{"formula": "CSi5", "sg": "Imm2, #44", "xc": "PBEsol", "vt (polycrystal) [km s⁻¹]": 5.346, "θD^el [K]": 697.1}
{"formula": "RbKTl2Ag4Te4", "sg": "C2/m, #12", "xc": "r2SCAN", "vt (polycrystal) [km s⁻¹]": 1.488, "θD^el [K]": 156.0}
{"formula": "calcium metaniobate", "sg": "C2/m, #12", "xc": "HSEsol", "vt (polycrystal) [km s⁻¹]": 3.516, "θD^el [K]": 490.9}
{"formula": "Ru3PtNi2", "sg": "P3m1, #156", "xc": "r2SCAN", "vt (polycrystal) [km s⁻¹]": 3.003, "θD^el [K]": 424.3}
{"formula": "Ca2PdPt3", "sg": "R-3m, #166", "xc": "r2SCAN", "vt (polycrystal) [km s⁻¹]": 2.232, "θD^el [K]": 280.3}
{"formula": "Cd2Zn2STeSe2", "sg": "Amm2, #38", "xc": "Stillinger-Weber (force field)", "vt (polycrystal) [km s⁻¹]": 2.417, "θD^el [K]": 271.5}
{"formula": "Cd4Zn2SeS3Te2", "sg": "C2, #5", "xc": "MACE-MPA-0 (machine-learned potential)", "vt (polycrystal) [km s⁻¹]": 1.794, "θD^el [K]": 197.6}
{"formula": "TaNbRu2", "sg": "Imma, #74", "xc": "PET-OMAD-S (machine-learned potential)", "vt (polycrystal) [km s⁻¹]": 2.099, "θD^el [K]": 283.7}
{"formula": "Hg2Zn3S4Se", "sg": "Imm2, #44", "xc": "PBEsol", "vt (polycrystal) [km s⁻¹]": 1.991, "θD^el [K]": 237.2}
{"formula": "ScLaO3", "sg": "C2/c, #15", "xc": "PBEsol", "vt (polycrystal) [km s⁻¹]": 3.637, "θD^el [K]": 512.6}
{"formula": "Zr6AlGa2N3", "sg": "C2/m", "xc": "SevenNet-0 (machine-learned potential)", "vt (polycrystal) [km s⁻¹]": 2.555, "θD^el [K]": 335.9}
{"formula": "Ca6SeTe2S3", "sg": "C2, #5", "xc": "PET-OMAD-S (machine-learned potential)", "vt (polycrystal) [km s⁻¹]": 2.997, "θD^el [K]": 334.8}
{"formula": "Ti2CuAl3", "sg": "R-3m", "xc": "PBEsol", "vt (polycrystal) [km s⁻¹]": 4.668, "θD^el [K]": 623.6}
{"formula": "Rb2AuAs", "sg": "Cmcm, #63", "xc": "HSE06", "vt (polycrystal) [km s⁻¹]": 1.175, "θD^el [K]": 121.3}
{"formula": "ZnHg3Se2STe", "sg": "Pm", "xc": "Stillinger-Weber (force field)", "vt (polycrystal) [km s⁻¹]": 1.667, "θD^el [K]": 185.3}
{"formula": "KHBrI", "sg": "Pm, #6", "xc": "PBEsol", "vt (polycrystal) [km s⁻¹]": 0.951, "θD^el [K]": 95.12}
{"formula": "Tl2SCl6", "sg": "Immm, #71", "xc": "PBEsol", "vt (polycrystal) [km s⁻¹]": 1.422, "θD^el [K]": 161.9}
{"formula": "ZnGaAlSO3", "sg": "P1, #1", "xc": "SevenNet-0 (machine-learned potential)", "vt (polycrystal) [km s⁻¹]": 2.933, "θD^el [K]": 397.8}
{"formula": "Ca2Br7Cl", "sg": "P1, #1", "xc": "PET-MAD-S 1.6 (machine-learned potential)", "vt (polycrystal) [km s⁻¹]": 1.550, "θD^el [K]": 163.7}
{"formula": "SrCa3Au4P4", "sg": "C2/m, #12", "xc": "PBEsol", "vt (polycrystal) [km s⁻¹]": 2.262, "θD^el [K]": 273.0}
{"formula": "IrPt2Cu", "sg": "Pmmm, #47", "xc": "r2SCAN", "vt (polycrystal) [km s⁻¹]": 2.207, "θD^el [K]": 304.9}
{"formula": "Ba2SrMg6N6", "sg": "P-31m, #162", "xc": "PET-OMat-S+D3(BJ) (machine-learned potential)", "vt (polycrystal) [km s⁻¹]": 3.997, "θD^el [K]": 530.2}
{"formula": "MgCdSnSe2S", "sg": "Cm, #8", "xc": "PET-OMat-S (machine-learned potential)", "vt (polycrystal) [km s⁻¹]": 2.200, "θD^el [K]": 256.4}
{"formula": "CoPdCu2N", "sg": "P4/mmm", "xc": "PBEsol", "vt (polycrystal) [km s⁻¹]": 2.864, "θD^el [K]": 430.8}
{"formula": "Cd2Si2PSb2As", "sg": "C2, #5", "xc": "SG4", "vt (polycrystal) [km s⁻¹]": 2.266, "θD^el [K]": 255.9}
{"formula": "Mg3Sc6HfTi2", "sg": "Cmmm, #65", "xc": "PET-MAD-S 1.6 (machine-learned potential)", "vt (polycrystal) [km s⁻¹]": 2.657, "θD^el [K]": 311.5}
{"formula": "NiAg3", "sg": "Pmmm", "xc": "HSE06", "vt (polycrystal) [km s⁻¹]": 1.607, "θD^el [K]": 215.3}
{"formula": "Ba2SrMg2As4", "sg": "C2/m, #12", "xc": "PET-OMat-S (machine-learned potential)", "vt (polycrystal) [km s⁻¹]": 2.291, "θD^el [K]": 246.0}
{"formula": "Be4ZnCdSe6", "sg": "P1, #1", "xc": "MACE-MPA-0 (machine-learned potential)", "vt (polycrystal) [km s⁻¹]": 2.665, "θD^el [K]": 324.6}
{"formula": "WGeO4", "sg": "I4_1md, #109", "xc": "PBEsol", "vt (polycrystal) [km s⁻¹]": 3.409, "θD^el [K]": 503.8}
{"formula": "AgMnInS3", "sg": "P1, #1", "xc": "r2SCAN", "vt (polycrystal) [km s⁻¹]": 1.878, "θD^el [K]": 220.2}
{"formula": "MgBeZn4Se2Te4", "sg": "Cm, #8", "xc": "PET-OMAD-S+D3(BJ) (machine-learned potential)", "vt (polycrystal) [km s⁻¹]": 2.080, "θD^el [K]": 238.0}